DFT results

At the transition-state theory on ωB97M-V//r2SCAN+rVV10 level, HfCl4 adsorbed on a full inhibitor layer of benzoic acid (bound by PhCOOH + OH* → C7H5O2* + H2O; 5.0 per nm²) on amorphous HfO2 with 6.7×10¹⁴ OH/cm² (in-plane cell area 1.19 nm², pressure of the gas 10 Pa) (remark: not checked against measurements; one patch of a glass that a learned potential made; with estimated vibrations) shows a log10 of the equilibrium fractional coverage by the intact molecule, ignoring reactions (250 °C) of -8.7. At the transition-state theory on rev-vdW-DF2//r2SCAN+rVV10 level, the reaction [C8H18O3P]H* + Ru(EtCp)2 → [C8H18O3P]Ru(EtCp)* + EtCpH (Ru(EtCp)2 = bis(ethylcyclopentadienyl)ruthenium) at a full inhibitor layer of octylphosphonic acid (bound by OctPO3H2 → PC8H18O3* + ½ H2; 5.7 per nm²), less one molecule per cell, on bare Ru(0001) (1.57 nm² cell, gas at 10 Pa) (remark: not checked against measurements; a higher saddle may lie on the way; a product has no bond to the surface, and might desorb; an inhibitor lifts off the surface, over an unknown barrier; an unconfirmed saddle; the product can fall back, so it assumes a further step that takes 1 s; the reference layer relaxed to a lower form; the separated products may be too high; with estimated vibrations) shows a log10 of the net rate per site in s⁻¹, ignoring competing reactions (150 °C) of -37.1, a log10 of the net rate per site in s⁻¹, ignoring competing reactions (250 °C) of -32.7 and a log10 of the net rate per site in s⁻¹, ignoring competing reactions (350 °C) of -27.4. According to transition-state theory on optB88-vdW//r2SCAN+rVV10, the reaction [C7H17NO2Si]H* + Ru(EtCp)2 → [C7H17NO2Si]Ru(EtCp)* + EtCpH (Ru(EtCp)2 = bis(ethylcyclopentadienyl)ruthenium) at a full inhibitor layer of (3-aminopropyl)triethoxysilane (bound by APTES + H* → SiC7H18NO2* + C2H6O; 1.4 per nm²) on amorphous SiO2 with 4.1×10¹⁴ OH/cm² (in-plane cell area 1.45 nm², pressure of the gas 10 Pa) (remark: not checked against measurements; one patch of a glass that a learned potential made; the separated products may be too high; the slab has a lower form; with estimated vibrations) has a Arrhenius activation energy of desorption of the gaseous product (250 °C) of 1.11 eV and a log10 of the rate constant of desorption of the gaseous product in s⁻¹ (250 °C) of 9.8. At the r2SCAN+rVV10 level, the reaction C3H4F3S* → C3H4F3* + S* at a full inhibitor layer of CF3C2H4SH (bound by CF3C2H4SH → C3H4SF3* + ½ H2; 6.1 per nm²) on clean tungsten (110) surface (lateral cell area: 1.48 nm²) (remark: this method missed its lab check on layers' densities and losses; the products may lie far above their lowest places) shows a reaction energy (to the adsorbed products) of -0.46 eV. According to transition-state theory on rev-vdW-DF2//r2SCAN+rVV10, tetrakis(dimethylamido)hafnium adsorbed on TiN(111) with F adsorbed at full coverage in the would-be N positions of the next layer (in-plane cell area 0.93 nm², pressure of the gas 10 Pa) (remark: not checked against measurements) has a log10 of the equilibrium fractional coverage by the intact molecule, ignoring reactions (250 °C) of -11.4.